Ga₈Ti₈O₂₇S (P1)
functional: HSE06
calculated band gap including spin-orbit coupling: 3.91 eV
mass density: 4.11 g/cm^3
energy relative to competing phases: 103 meV per atom